Computed values

We ran r2SCAN+rVV10 on Cs₆Tl₂ScTe₄F₂₃ (P2/m, #10) and found that its cell volume per atom is 21.3 Å³/atom.
We ran r²SCAN on CaHg₂O₂ (C2/m, #12) and found that its bulk elastic modulus is 51 GPa.
When the (0001) surface of LiTi2CO2 (P63/mmc) is calculated with r²SCAN, the E_vac − E_F is 1.27 eV.
We ran HSE06 on GdHfTaO6 (Pna21) and found that its cell volume per atom is 12.7 Å³/atom.
When the H interstitial in half-Heusler LiInSn (F-43m, #216) is calculated with r²SCAN, the difference in total cell magnetic moment (with minus without one interstitial H atom) is 0.00 μ_B.
When Ca₂Gd₃Bi₃TeO₁₃ (C2/m, #12) is calculated with r²SCAN, the cell volume per atom is 18.1 Å³/atom.
When the (114) surface of Rh2TiGe (I4/mmm) is calculated with r²SCAN, the γ_surf is 1.96 J/m².
When LiAsTeO₆ (P321, #150) is calculated with r2SCAN+rVV10, the ρ is 5.58 g/cm3, the decomposition energy ΔE_d (compound minus competing phases) is 27 meV/atom and the crystal binding energy relative to isolated atoms is 4.11 eV per atom.
When CaO2 (C2/c) is calculated with r²SCAN, the magnetic moment per atom is 0.00 μB per atom.
When SnICl (Pnma) is calculated with HSE06+D3, the theoretical E_gap is 3.03 eV.
We ran r²SCAN on Zn2Ti4N3 (P-3m1) and found that its bulk elastic modulus is 173 GPa.
When Ta₃ReSi₂ (P-62m, #189) is calculated with a learned potential, on a structure that the potential relaxed and DFT didn't, the equilibrium volume V_0 from ML force field relaxation only (no DFT relaxation) is 15.35 Å³/atom, the E_f (MLIP energy and geometry, not DFT-relaxed) is -0.522 eV per atom and the machine-learned force field energy above the hull of competing phases (MLFF-optimised geometry, not optimised by DFT) is 65 meV/atom.